First-principles data

When CaCd2ZnO4 (R-3m) is calculated with DFT (r2SCAN), the formation enthalpy is -1.78 eV per atom. When Zr2Nb3Si4 (P21/c) is calculated with DFT (r2SCAN), the formation enthalpy is -0.92 eV per atom. We ran r²SCAN+rVV10 on BaTa16Re6Sb4 (P4/mmm) and found that its formation enthalpy is -0.33 eV per atom. When YZrGe2 (P2_1/m) is calculated with r²SCAN+rVV10, the formation enthalpy is -0.94 eV per atom.